| formula | symmetry | functional | intrinsic (phonon-limited) resistivity along the easy transport direction at 300 K [μΩ·cm] | electrical resistivity anisotropy ratio (max/min) | resistivity due to phonon scattering at 77 K, calculated with Ziman's formula [μΩ·cm] | phonon-limited (1/ρ)(dρ/dT) at T = 300 K [% per K] | Drude relaxation time at 300 K [fs] | plasma frequency (PBEsol) [eV] |
|---|---|---|---|---|---|---|---|---|
| TcRh5 | P4/mmm | PBEsol | 8.14 | 1.96 | 1.40 | 0.366 | 9.3 | 7.35 |